At the r2SCAN ΔSCF on r2SCAN+rVV10 geometries level, a surface Mo atom (bonded to 10 Mo, and to Cl of the adsorbate; 0.1 Å above the adsorbate-free surface's top heavy atom; one of 3 alike) beside intact adsorbed SiCl4 on bare Mo(110) (coverage 0.89 per nm²) (remark: its lab check passed, but had no case like this; at best metastable, as a reacted form is lower) shows a core-level Mo 3d5/2 binding energy (from the Fermi level, calibrated to one measured line) of 227.73 eV, a core-level Mo 3d5/2 binding-energy shift (relative to the substrate's own line) of -0.17 eV, an initial-state part of the Mo 3d5/2 shift (relative to the substrate's own line) of -0.02 eV and a final-state (screening) part of the Mo 3d5/2 shift (relative to the substrate's own line) of -0.15 eV.